SeAs2O6F2 [P-3] / rVV10 / K0: 29 GPa